Ni substituting for Si at the (111) twin boundary in MnP-type NiSi, 0.88 solute atoms per nm²; PBEsol + Landauer transport (remark: the same calculation in r2SCAN missed its lab check on pure metals' clean boundaries; may not be converged); segregation-induced change in GB specific resistance 0.030 fΩ m²; specific resistance 1.50 fΩ m²; mean probability of electron backscattering at the interface 48.3 %; areal Landauer conductance 0.3211 ×10¹⁵ S/m²
rock-salt TiC in Fm3̄m, #225, Si_Ti; DFT (PBEsol) (remark: not checked against measurements); relaxation volume -2.7 Å3; slope of the defect formation energy versus biaxial strain in the (001) plane (tensile positive) 71 meV/%; dE_f/dε (uniaxial stress ∥ [100], tensile ε > 0) 29 meV/%
gas-phase reaction HfCp2Cl2 + C6H5OH → Hf(OC6H5)Cp2Cl + HCl, second reactant: a molecular model of a phenolic hydroxyl; surface modeled: an oxidised carbon mask, or a resist; PBE0-D3(BJ)//ωB97X-D3(BJ) (remark: not checked against measurements); ΔH_r(T = 298 K) 23.6 kJ/mol
Al(CH₃)ClF* → Al(CH₃)Cl* + F* on the Al-terminated Al₃Ti(110) surface; rev-vdW-DF2 (remark: this method missed its lab check); intrinsic activation energy of the surface step, from the adsorbed reactant 0.56 eV; E_TS relative to the gas-phase reactant -1.25 eV
bare Ru(0001), reaction HfCp(NMe2)3 → C11H22HfN3* + H* (by C-H scission; HfCp(NMe2)3 = (cyclopentadienyl)tris(dimethylamido)hafnium) at a full inhibitor layer of 1-hexyne (bound by BuCCH → C6H9* + ½ H2; 6.3 per nm²), 1.57 nm² cell; optB88-vdW//r2SCAN+rVV10 (remark: not checked against measurements; from a constrained structure, not a true saddle); ΔE‡ relative to the separated reactants 7.92 eV; ΔE‡ (from the adsorbed state) 8.73 eV; ΔE_TS = E_TS(with inhibitor) − E_TS(without inhibitor), best site on each surface 10.09 eV
gas-phase dissociative electron attachment e⁻ + ZnEtI → ZnI⁻ + C2H5; B2GP-PLYP-D3(BJ)//ωB97X-D3(BJ) (remark: not checked against measurements); thermodynamic energy threshold E_thr at 0 K 0.48 eV
amorphous InGaZnO4 of low density (4.75 g/cm³), O atom (bonded to 1 In, 1 Ga and 1 Zn; 2.68 Å from the defect) at an O vacancy (charge +2; the missing O was bonded to 1 In and 2 Ga; nearest metals In at 2.0 Å, Ga at 2.7 Å, Ga at 3.0 Å, Ga at 3.2 Å and Ga at 3.7 Å); HSE06 on r2SCAN geometries (remark: such values missed their lab check; a learned potential made the glass; includes a lasting rearrangement of the glass); C_Q(¹⁷O) 3.89 MHz
SiH₃N(CH₃)₂* → SiH₂N(CH₃)₂* + H* on the Si-terminated TaSi₂(101̄2) surface; RPBE//rev-vdW-DF2 (remark: not checked against measurements); reaction energy with each species adsorbed separately -0.45 eV
amorphous mixed oxide of indium, gallium and zinc in the atomic proportions 2:2:1, In atom (neighbours O at 2.16, 2.17, 2.23, 2.25 and 2.34 Å; H at 1.84 Å; nearest metal Ga at 3.19 Å; 1.84 Å from the defect) at interstitial H (charge -1; as H on metal; nearest metals In at 1.8 Å, In at 1.9 Å, Ga at 2.7 Å, Ga at 3.2 Å and In at 3.4 Å); LAK on r2SCAN geometries (remark: such values missed their lab check, which had only other elements; a learned potential made the glass; usually not the lowest form at this charge; the sign means little, as η is near 1); ¹¹⁵In NQCC (C_Q) -181 MHz; EFG asymmetry parameter η 0.91
amorphous mixed oxide of indium, gallium and zinc in the atomic proportions 4:1:1, O atom (bonded to 2 In and 2 Zn; 3.06 Å from the defect) at an O vacancy holding one H (charge +1; as H on metal; the missing O was bonded to 2 In, 1 Ga and 1 Zn; nearest metals In at 2.1 Å, Ga at 2.1 Å, In at 2.2 Å, Zn at 2.4 Å and Zn at 3.4 Å); DFT (r2SCAN) (remark: such values missed their lab check; a learned potential made the glass); C_Q(¹⁷O) -1.26 MHz; EFG asymmetry parameter η 0.68
adsorbate-free α-Al₂O₃(0001), band of the C-H stretch of CH3 bonded to N (the 2nd highest in wavenumber of 3 such; 2 modes per cell) at the reacting site after the step SiMe3(NMe2) → SiMe3* + NMe2*, in-plane cell area of 1.4 nm²; DFT (PBEsol) (remark: such values missed their lab check in r2SCAN+rVV10; the product may have lower forms); harmonic freq. (intensity-weighted avg.) 2853 cm-1
gaseous MoH2Cl2, name: dichlorodihydridomolybdenum; ωB97M-V//ωB97X-D3(BJ) (remark: not checked against measurements); first vertical ionization energy 9.13 eV; EA_v 1.83 eV; adiabatic electron affinity 2.47 eV; VDE of the anion 2.92 eV
hydroxylated α-cristobalite SiO₂(101) with 4.9 single silanols per nm², reaction O-HfCl3* + glycol → O-HfCl2(OCH2CH2OH)* + HCl (co-reactant's ligand exchange; following O-H* + HfCl4 → O-HfCl3* + HCl; the grafted Hf is bonded to one O and one OH of the surface), A = 1.63 nm² per surface cell; ωB97M-V//r2SCAN+rVV10 (remark: r2SCAN+rVV10 missed its lab check on barriers; a lower path may exist); transition-state energy relative to the adsorbed state 0.98 eV; ΔE_TS with reactants at infinite separation as reference -0.59 eV; reverse activation energy from the adsorbed products 0.12 eV; E_a,overall incl. desorption (largest energy increase from any state to a later one) 1.24 eV
amorphous In-Ga-O with In:Ga = 2:1, Ga atom (neighbours O at 1.81, 1.82 and 1.84 Å; nearest metal In at 3.20 Å; 1.93 Å from the defect) with the most spin in its sphere at an O vacancy (charge +1; the missing O was bonded to 2 In and 1 Ga; nearest metals Ga at 1.9 Å, In at 2.0 Å, In at 2.7 Å, In at 3.3 Å and In at 3.5 Å); HSE06 on r2SCAN geometries (remark: not checked against measurements; a learned potential made the glass; it may ionize in a larger cell; this method's Ga and In couplings were 30 to 70% too small in two measured radicals; the isotropic part lacks core polarization; this form is never the stable one in HSE06); a_iso for ⁶⁹Ga 1134 MHz; smallest-magnitude principal component of the ⁶⁹Ga HFC tensor 1078 MHz; principal ⁶⁹Ga HFCC (middle in magnitude) 1080 MHz; principal ⁶⁹Ga HFCC (largest in magnitude) 1243 MHz
Cu in Fm3̄m, #225, Cᵢ, in equilibrium with CH₄ and H₂ at 1 bar each, compound phases excluded; DFT (r2SCAN) (remark: this method missed its lab check on heats of solution); base-10 logarithm of the solid solubility of carbon at 100 °C in atoms per matrix atom -42.7; base-10 logarithm of the solid solubility of carbon at 400 °C in atoms per matrix atom -21.3; base-10 logarithm of the solid solubility of carbon at 800 °C in atoms per matrix atom -11.2
parallel bilayer of BN midway between Ab Bc and Ab Ca stacking, biaxial strain of +1%, stacking sequence read from the bottom up, capital letters denote anions; optB86b-vdW (remark: not checked against measurements; sensitive to the choice of valence shells); energy relative to Ab Bc stacking 4.62 meV per unit cell; interlayer separation measured between the facing planes of atoms 3.307 Å
Sn-substitutional Ge in freestanding ML 1T-SnS₂; hybrid DFT (HSE06) (remark: depends on the cell's size; such values missed their lab check); (0/−) CTL above the VBM 2.66 eV; (0/−) CTL below the CBM -0.13 eV; charge-state transition energy E(0/-1) on the absolute vacuum scale -4.78 eV
TiO₂:La,F (α-PbO₂ structure, 1 La_Ti and 1 F_O per cell of 8 f.u.), most stable configuration found, fully relaxed cell, P1 symmetry; r2SCAN+rVV10 (remark: not checked against measurements; the α-PbO2-type cell is partly reconstructed; the α-PbO2-type cell's phonons weren't tested); smallest of the lattice parameters a, b and c 4.700 Å; median of the lattice constants a, b and c 4.970 Å; length of the longest cell axis 5.551 Å; volume per formula unit 32.33 Å3; maximum displacement d_max from ideal sites 1.02 Å
lone tungsten adatom on monolayer WSe₂; transition-state theory on PBEsol with r2SCAN+rVV10's prefactor (remark: the same calculation in r2SCAN+rVV10 missed its lab check on barriers; the adatom is metastable, as it's lower once it enters or rearranges the surface); rate constant k_hop(25 °C) per path, easiest direction 99000 s⁻¹; rate constant k_hop(100 °C) per path, easiest direction 3.4e+06 s⁻¹; rate constant k_hop(250 °C) per path, easiest direction 2e+08 s⁻¹; rate constant k_hop(400 °C) per path, easiest direction 1.8e+09 s⁻¹
SiF adlayer on the Si-terminated C54 TiSi₂(111) surface, in-plane cell area 1.36 nm²; rev-vdW-DF2; work function for an areal density of 0.7 adsorbates per nm² 4.83 eV; average net Bader charge on each adsorbate at 0.7 nm^-2 -0.34 e; work function for an areal density of 8.8 adsorbates per nm² 6.06 eV; average net Bader charge on each adsorbate at 8.8 nm^-2 -0.15 e
bare WC(0001), ending in W, bis(ethylcyclopentadienyl)ruthenium adsorbed on a full inhibitor layer of aniline (bound by aniline → C6H6N* + ½ H2; 3.4 per nm²), less one molecule per cell,, A = 0.88 nm² per cell; r2SCAN+rVV10 (remark: crowded by its periodic images); shortest adsorbate–surface H–W distance (H of the adsorbate, W of the surface) 2.83 Å; precursor Ru height relative to the top of the undisturbed layer (highest heavy atom) 1.8 Å; net QTAIM (Bader) charge of the adsorbed species -0.05 e
amorphous HfO₂ with 6.7 OH/nm², (cyclopentadienyl)tris(dimethylamido)hafnium adsorbed on a full inhibitor layer of ethanethiol (bound by EtSH + OH* → C2H5S* + H2O; 3.3 per nm²), less one molecule per cell,, A = 1.19 nm² per cell; HSE06-D3(BJ)//r2SCAN+rVV10 (remark: not checked against measurements; one patch of a glass that a learned potential made); energy of molecular adsorption, with negative values meaning bound -1.46 eV
anatase TiO2 with 1 La for Ti and 1 V for Ti in 8 formula units, lowest arrangement found, stress-free, space group Cm, the ideal anatase cell's axes a ≤ b, single domain at 0 K and fixed strain; DFT (LDA) (remark: the same calculation in r2SCAN+rVV10 missed its lab check; functionals give different space groups; the cell is polar, so this may be a frozen ferroelectric's response); effective dielectric constant along the b axis over a ±1 MV/cm field range 58.2; ΔP_b from 0 to 1 MV/cm (E ∥ b) 5.07 μC/cm2; ESD at 1 MV/cm along b 2.36 J/cm³
HfSiO₄ (amorphous), reaction Si-O + H2O → Si-OH + H-O of one molecule with one Si-O bond, attack on Si with 4 O ligands, at one bond of length 1.65 Å selected for a low TS, leaving O attached to 1 Si and 2 Hf at 102° and 127° relative to the bond; r2SCAN+rVV10 (remark: barely checked against measurements; a learned potential made the glass; other bonds change too; probably about 0.2 eV too low, to judge by coupled cluster on molecules; the search is unsure in glasses with a metal; the highest of 2 saddles; includes the molecule's move from another atom, where it may react more easily; the attacked bond doesn't fully break; a higher saddle may lie on the way); reaction barrier measured from the molecule's most stable state beside the bond 0.36 eV
nickel–iodine neutral-atom pair in isolation, lowest electronic state found, relative to the separated-atom limit; scalar-relativistic r2SCAN (remark: not checked against measurements); interaction energy at a separation of 2.2 Å -2.942 eV
gaseous Fe(CO)4(NCMe)⁻, doublet, in loosely held pieces, anion of: (acetonitrile)tetracarbonyliron; ωB97X-D3(BJ); Fe partial atomic charge (Hirshfeld) -0.15 e; Hirshfeld atomic spin population of iron 0.82
elementary step CHC* + * → CH* + C* on Ir(211); harmonic transition-state theory on rev-vdW-DF2 (remark: this method missed its lab check on barriers); log10 of the forward rate constant in s⁻¹ at 200 °C -0.8; log10 of the forward rate constant in s⁻¹ at 300 °C 1.7; log10 of the forward rate constant in s⁻¹ at 400 °C 3.4; common logarithm of the rate constant of the back reaction in s⁻¹ per site, at 300 °C and unit coverages 3.5
gas-phase reaction TeBr2 + H2O → TeBr(OH) + HBr; transition-state theory on r2SCAN-D4//PBE0-D3(BJ) (remark: not checked against measurements; the saddle lies below the separated products; the barrier from the reactants' complex may be much higher); log10(k_obs/s⁻¹) under pseudo-first-order conditions, 100 Pa co-reactant, 200 °C -3.5; log10(k_obs/s⁻¹) under pseudo-first-order conditions, 100 Pa co-reactant, 300 °C -2.5; log10(k_obs/s⁻¹) under pseudo-first-order conditions, 100 Pa co-reactant, 400 °C -1.7
substitutional N on the O site in amorphous In-Zn-O (In:Zn = 1:1), O site with d(O–Zn) = 1.97 Å and d(O–In) = 2.17, 2.17, 2.22 Å in the defect-free cell; DD-PBE0 (remark: a learned potential made the glass; not checked against measurements, and a related check on crystals missed; a single hole may be bound too weakly; one site in one model); effective correlation energy U -0.30 eV
gaseous TeO2F2, name: difluorodioxotellurium; PBE0-D3(BJ)//ωB97X-D3(BJ) (remark: this method's mean absolute error is over its lab check's limit); adiabatic electron affinity 3.40 eV
amorphous In₂O₃ capped with amorphous HfO₂, mean line of the regular O atoms inside the amorphous In2O3 in a stack; HSE06 ΔSCF (remark: one small model of the interface); O 1s core-electron binding energy (CEBE) relative to E_v of amorphous In₂O₃, after one-point calibration to experiment 527.44 eV
cobalt–zirconium neutral-atom pair in isolation, lowest electronic state obtained, classical binary collision, repulsive part of the potential only, energy in the centre-of-mass frame; scalar-relativistic ωB97M-V (remark: not checked against measurements); momentum-transfer cross section at 100 eV 3.55 Å²; momentum-transfer cross section at 300 eV 2.32 Å²; momentum-transfer cross section at 1000 eV 1.35 Å²; momentum-transfer cross section at 3000 eV 0.710 Å²